DFT results

We ran r2SCAN on CrZr2V2O12 (space group Pbcn) and found that its B_0 is 41 GPa.

When Ac1 In1 Pt4 (space group F4̄3m, no. 216) is calculated with r2SCAN, the B_0 is 151 GPa.